Task: estimate the SCAN result for Ru₃Zn in #123 (remark: doubtful: it includes the strain energy of another functional's geometry).
Answer: ΔH_f 0.13 eV/atom